Calculated properties

HfZr3Mo8O32 (hafnium zirconium molybdenum oxide) (space group C2, monoclinic), (1 0 0) face by r2SCAN meta-GGA => surface energy γ 0.58 J/m2